Computed values

the Im-3m W(111)/Fm-3m CoSi2(111) interface was studied in r2SCAN+rVV10, where its interface separation energy equals 4.26 J/m^2, its minimum distance across the interface d_min equals 2.34 Å and its contact potential difference Φ(film) − Φ(substrate) equals -0.912 eV.

Within r2SCAN+rVV10 with HSE06 band edges, R-3 Zn2SiO4(11-20)/R-3c TeO3(11-20) is found to have a valence-band offset (film minus the substrate) of 1.77 eV and a conduction-band offset (film minus the substrate) of 3.47 eV.

Ti2Ta4Ge2C3N (space group R-3m) was studied in r²SCAN, where its V/N equals 12.7 Å^3/atom.

Within HSE06 + spin-orbit coupling, Al0.25Ga0.75N/AlN on AlN(0001) is found to have a conduction-band offset (second layer minus the first layer) of 1.14 eV, a computed energy gap of the first layer of 3.86 eV and a computed energy gap of the second layer of 5.64 eV.